Calculated properties

Compound, Case, Functional, CQ(⁶⁹Ga) [MHz], Spin-up minus spin-down electron count in the atom's Voronoi cell [electrons]
wurtzite gallium mononitride, "Sb_Ga center, charge +1, spin 1/2, about C3v symmetry, nucleus: Ga with 4 N at 1.92 to 1.97 Å, 3.88 Å from the atom with the most spin, mean of 6 alike", r2SCAN on HSE06 geometries, 12.8, 0.002